DFT results

[harmonic transition-state theory on optB88-vdW//rev-vdW-DF2] the reaction RuCl2(CO)3* + Si(CH3)3* → RuCl(CO)3* + SiCl(CH3)3* on Ru(0001) (remark: the same calculation in rev-vdW-DF2 missed its lab check on barriers; an earlier saddle may be higher): log10 of the forward rate constant in s⁻¹ (200 °C, per site at unit coverages) = -2.9, log10 of the forward rate constant in s⁻¹ (300 °C, per site at unit coverages) = -0.3, log10 of the forward rate constant in s⁻¹ (400 °C, per site at unit coverages) = 1.6, log10 of the backward rate constant in s⁻¹ (300 °C, per site at unit coverages) = 1.7
[HSE06 ΔSCF on r²SCAN+rVV10 geometries] α-cristobalite SiO2(101) slab with single (Q3) silanols at a coverage of 4.9 nm⁻², surface Si atom (bonded to 3 O, and to Ge of the adsorbate; 1.7 Å below the adsorbate-free surface's top heavy atom) beside reacted GeH2 (turned into GeH3O (with OH from the slab, on Si)), coverage 0.61 × 10¹⁴ cm⁻² (remark: its lab check passed, but had no case like this; other products may be lower): core-level Si 2p3/2 binding energy (from the vacuum level of the adsorbate-free surface, calibrated to one measured line) = 108.05 eV, core-level Si 2p3/2 binding-energy shift (relative to the substrate's own line) = -0.64 eV
[LAK on r²SCAN geometries] amorphous InGaZnO4 generated with a cooling rate of 270 K/ps, O atom (bonded to 1 In and 2 Ga at 1.82 to 2.17 Å), pristine structure from quench run 6 (remark: such values missed their lab check; a learned potential made the glass): quadrupole coupling C_Q of ¹⁷O = 4.47 MHz
[TASK] O-vacancy center near the interface of a nitrided SiO2 gate dielectric on polar-oriented 4H-SiC, d = 3.0 Å into a-SiO2 from interface #1, 4H-SiC(0001) (Si face)/SiO2 (nitrided), site CN = 2 (Si) (remark: one site in one model; a lower state of another sort isn't counted; the same calculation in HSE06 missed its lab check): transition level above valence band of 4H-SiC (+2/0) = 0.46 eV
[PBEsol on r²SCAN geometries] silicon carbide (SiC) (P63mc, no. 186), single Shockley stacking fault (1SSF) (3,1) on the (0001) plane, 4H stacking, Zhdanov indices ordered towards the Si face, biaxial ε_∥ = +2%, positive for tension: step in an electron's potential energy across the fault (going towards the cation face) = -0.004 eV
[r²SCAN+rVV10] amorphous Si3N4 with 4.3 NH2 and 4.3 NH per nm², reaction BuCCH → C6H10* (in which the surface's Si-N bond parts; BuCCH = 1-hexyne), 1.16 nm² cell (remark: this method missed its lab check on barriers; its edge-sharing tetrahedra may be unusually reactive; one patch of a glass that a learned potential made; the slab has a lower form): activation barrier (from the adsorbed state) = 2.25 eV, transition-state energy (relative to the separated reactants) = 1.45 eV
[transition-state theory with Eckart tunneling on PBE0-D3(BJ)//ωB97X-D3(BJ)] the gas-phase reaction Si(CH3)3(NHSi(CH3)3) + Si(O)(OSiH3)3 → Si(CH2)(CH3)2(NHSi(CH3)3) + Si(OH)(OSiH3)3, second reactant: a molecular model of a non-bridging oxygen, which is an Si-O radical; surface modeled: silica (remark: not checked against measurements; overstated, as the saddle lies below the reactants): log10 of the rate constant in cm³ molecule⁻¹ s⁻¹ (100 °C, high-pressure limit) = -12.9, log10 of the rate constant in cm³ molecule⁻¹ s⁻¹ (200 °C, high-pressure limit) = -13.9, log10 of the rate constant in cm³ molecule⁻¹ s⁻¹ (300 °C, high-pressure limit) = -14.6, log10 of the rate constant in cm³ molecule⁻¹ s⁻¹ (400 °C, high-pressure limit) = -15.0
[r²SCAN+rVV10] fluorinated α-Al2O3(0001) with 15.3×10¹⁴ F/cm², ligand transfer F* + NbCl5 → Cl* + NbFCl4, which hands Cl to a top Al atom (originally bonded to 3 O and 3 F), A = 1.37 nm² per surface cell (remark: the saddle covers only part of the step): Cl-Al distance at the transition state (a bond that the reaction forms) = 2.20 Å, Nb-F distance at the transition state (a bond that the reaction forms) = 2.70 Å, Nb-Cl distance at the transition state (a bond that the reaction breaks) = 2.67 Å, F-Al distance at the transition state (a bond that the reaction breaks, shorter of two) = 1.70 Å, F-Al distance at the transition state (a bond that the reaction breaks, longer of two) = 2.35 Å, lower bound on the transition state's imaginary frequency = 77 cm-1
[HSE06-D3(BJ)//r²SCAN+rVV10] am-HfO2 with 6.7 F per nm² of surface, reaction Hf(OCH3)4* → Hf vacancy + Hf(OCH3)4(g) at a top Hf atom (originally bonded to 5 F and 1 O), A = 1.19 nm² per surface cell (remark: not checked against measurements; one patch of a glass that a learned potential made; the surface is metastable, as it has a lower form): desorption energy of the etch product = 5.22 eV
[rev-vdW-DF2] reaction Rh(cod)(Cp)* → Rh(cyclo[CCH2CH2CHCHCH2CH2CH])(Cp)* + H* on Rh(211), cod: 1,5-cyclooctadiene (remark: this method missed its lab check): activation barrier from the adsorbed reactant = 0.34 eV, energy of the transition state relative to the gas-phase reactant = -2.82 eV
[DFT (r2SCAN)] amorphous In-Zn oxide (In:Zn = 5:1), In atom (bonded to 5 O; 3.23 Å from the defect) at an O vacancy holding two H (charge +2; as one H on metal and a hydroxyl; the missing O was bonded to 3 In; nearest metals In at 2.1 Å, In at 2.1 Å, In at 2.3 Å, In at 3.4 Å and In at 3.6 Å) (remark: such values missed their lab check, which had only other elements; a learned potential made the glass; includes a lasting rearrangement of the glass): quadrupole coupling C_Q of ¹¹⁵In = 155 MHz, field-gradient asymmetry η = 0.35
[r²SCAN+rVV10 on rev-vdW-DF2 geometries] adsorbate-free Mo(110) surface, ordered monolayer of the carboxylic acid C11H5F17O2 (R-COOH → RCOO* + ½ H2, R = 1H,1H,2H,2H-perfluorodecyl), molecular coverage 3.58 nm⁻², 1 per periodic cell (remark: not checked against measurements; a carboxylate has bent over, and binds through its carbon too): reaction energy per molecule (from the uncoated surface and the gas, negative if favourable) = -3.25 eV
[PBE0-D3(BJ)//ωB97X-D3(BJ)] the gas-phase dissociation InF3(py) → InF3 + pyridine, py: pyridine (remark: not checked against measurements): bond dissociation energy at 0 K = 1.57 eV
[transition-state theory on r²SCAN+rVV10] amorphous Ta2O5 surface with 4.7 OH groups per nm² after Ru(tmm)(CO)3 reacts with O-H* to form O-Ru(CO)3(tmm·H)*, reaction Ru(CO)3(tmm·H)* + H2 → RuH(CO)3(tmm·H)* + H* (with that H on an atom that held the fragment, and then RuC7H8O3 leaves to the gas), 1.27 nm² supercell, gas pressure 10 Pa (remark: not checked against measurements; one patch of a glass that a learned potential made; the slab has a lower form): log10 of the rate constant of desorption of the gaseous product in s⁻¹ (250 °C) = 9.7, log10 of the reaction probability per collision (250 °C) = -10.0
[PBEsol ΔSCF on r²SCAN geometries] zincite (zinc oxide), substitutional Al on the Zn site, charge +1, atom: O with 1 Al at 1.79 Å and 3 Zn at 2.05 to 2.06 Å, 1.8 Å from the defect (remark: such values missed their lab check): core-level O 1s binding-energy shift (relative to the perfect crystal) = 0.92 eV
[ωB97X-D3(BJ)] gas-phase ligand exchange Mo(CH2CHCH2)Cp(CO)2 + BH3 → MoHCp(CO)2 + BH2CH2CHCH2: transition-state entropy at 298 K and 1 bar (relative to the separated reactants, singlet path, step 1 of 2) = -156.0 J/(mol K), zero-point contribution to the transition-state enthalpy (relative to the separated reactants, singlet path, step 1 of 2) = 12.4 kJ/mol
[DFT (r2SCAN)] diamond cubic Si (Fd-3m), Se on Si's site next to interstitial H, charge 0, C3v symmetry, local vibrational mode: the highest of 2, mainly a stretch of Si-H (remark: a nearby empty level may soften the modes too much): isotope shift of the harmonic wavenumber (D in place of the defect's H) = -549.7 cm-1, harmonic H/D wavenumber ratio (D in place of the defect's H) = 1.394, isotope shift of the harmonic wavenumber (³⁰Si in place of ²⁸Si at a Si 1.52 Å from the defect's H) = -1.8 cm-1
[rev-vdW-DF2//r²SCAN+rVV10] bare C54 TiSi2(001) surface, MoCl5 adsorbed on a full inhibitor layer of butanal (bound by butanal → C4H7O* + H*; 3.8 per nm²), slab cell with a surface area of 1.57 nm² (remark: not checked against measurements; includes a rearrangement of the surface; the inhibitors move aside, over an unknown barrier; the slab has a lower form): molecular adsorption energy (negative if bound) = -2.53 eV
[HSE06 on r²SCAN geometries] amorphous In-Ga-Zn-O (In:Ga:Zn = 1:1:2), O atom (neighbours Ga at 1.86 Å (which has 4 O), Zn at 1.91 Å (4 O), In at 2.13 Å (3 O); 3.41 Å from the defect) at an O vacancy (charge 0; the missing O was bonded to 1 In, 1 Ga and 2 Zn; nearest metals In at 1.5 Å, Zn at 2.2 Å, Zn at 2.3 Å, Ga at 2.7 Å and Zn at 3.5 Å) (remark: such values missed their lab check; a learned potential made the glass): quadrupole coupling C_Q of ¹⁷O = 4.31 MHz, field-gradient asymmetry η = 0.48
[RPBE ΔSCF on r²SCAN+rVV10 geometries] bare Co(0001) slab, surface Co atom (bonded to 9 Co, and to C of the adsorbate; 0.1 Å above the adsorbate-free surface's top heavy atom; one of 3 alike) beside reacted AlMe2Cl (split into CH3Al (on Co), CH3 (on Co) and Cl (on Co)), coverage 1.19 × 10¹⁴ cm⁻² (remark: its lab check passed, but had no case like this; its calibration, in a metal, may not carry over; other products may be lower; about the mean of a spin-split line): core-level Co 2p3/2 binding energy (from the Fermi level, calibrated to one measured line) = 778.18 eV
[scalar-relativistic LDA] an isolated pair of neutral Sc and Pd atoms, lowest electronic state found, relative to the separate atoms (remark: not checked against measurements): interaction energy (1.2 Å apart) = 39.24 eV, interaction energy (1.3 Å apart) = 22.39 eV, interaction energy (1.4 Å apart) = 11.62 eV, interaction energy (1.5 Å apart) = 4.910 eV, interaction energy (1.6 Å apart) = 0.810 eV, interaction energy (1.8 Å apart) = -3.066 eV
[transition-state theory on optB88-vdW//r²SCAN+rVV10] amorphous TiO2 with 4.1 OH per nm², reaction O-H* + Ru(EtCp)2 → O-Ru(EtCp)* + EtCpH (Ru(EtCp)2 = bis(ethylcyclopentadienyl)ruthenium), 1.46 nm² cell, gas at 10 Pa (remark: r2SCAN+rVV10 missed its lab check on sticking probabilities; one patch of a glass that a learned potential made): Arrhenius activation energy of the reaction from the adsorbed state (250 °C) = 1.45 eV, log10 of the rate constant of the reaction from the adsorbed state in s⁻¹ (250 °C) = -1.9, log10 of the reverse rate constant in s⁻¹ (250 °C) = 7.1, log10 of the reaction probability per collision (250 °C) = -9.4
[r²SCAN+rVV10 on r²SCAN geometries] single interstitial Cu atom in a-CaMgSi2O6, q = -1, midgap Fermi level, mean over the most stable site in each supercell (remark: not checked against measurements; a learned potential made the glass): solution energy (against bulk Cu) = 3.36 eV, solution energy (against a free Cu atom) = -0.78 eV
[r²SCAN-D4//PBE0-D3(BJ)] gas-phase reaction Hf(MeCp)F3 → Hf(MeCp)F2 + F (remark: not checked against measurements): bond dissociation enthalpy at 298 K = 648.8 kJ/mol